Simulation summary

r²SCAN+rVV10 predicts that tetragonal FeTi2Si2(100) surface (#127) (film thickness 9.0 Å) (remark: doubtful) has a work function of 4.1 eV.

DFT (r2SCAN) predicts that the (11-20) surface of CdZn3Te4 (R3m) (6.5 Å film) has a CBM depth below vacuum of 3.5 eV.

HISS gives orthorhombic ZrAgAl(001) surface (#63) (film thickness 10.8 Å) an average DOS within approximately ±0.2 eV of the Fermi level of 0.392 states/eV per atom.

CHGNet 0.3.0 (machine-learned potential) predicts that tetragonal VAu7Cu8 (#139) (intermediate pair configuration) has a pair interaction energy E_int (negative values indicate attraction) of -0.050 eV.

DFT-PBEsol predicts that a (100) slab of orthorhombic scandium(III) sulfide (Sc2S3) (#70) (film thickness 3.7 Å) has a CBM depth below vacuum of 4.3 eV.

optPBE-vdW gives hexagonal La3RhAl3Sn2 (#189) (remark: doubtful: it includes the strain energy of another functional's geometry) an E_form of -0.7 eV per atom.

DFT (r2SCAN) predicts that orthorhombic RbK3C4O4 (#38) has an average electron effective mass of 0.66 m0.

r²SCAN+rVV10 predicts that potassium on the lanthanum site (K_La) (14-fold site) in tetragonal La4YCu5 (#123) (K doping level: 25%) has an average DOS within approximately ±0.4 eV of the Fermi level of 0.828 states/eV per atom.

r²SCAN+D4 predicts that cubic Ag3ZnIn8(111) surface (#221) (film thickness 11.3 Å) (remark: doubtful) has an average DOS within approximately ±0.2 eV of the Fermi level of 0.411 states/eV per atom.

hybrid DFT (HSE06) predicts that a neutral Pt vacancy in Sr2PtAl (R3m) (28-atom cell, from the pure elements) (remark: doubtful: it includes the strain energy of another functional's geometry) has a formation energy E_f of 3.2 eV.

DFT (r2SCAN) gives monoclinic Au2CuSn3(100) surface (#12) (film thickness 6.5 Å) an average DOS within approximately ±0.2 eV of the Fermi level of 0.420 states/eV per atom.

DFT (r2SCAN) gives gallium on the indium site (Ga_In) (site 2 of 4) in rhombohedral HgIn4P4S (#160) (sublattice concentration 1/16) a ΔE_sub of -0.1 eV.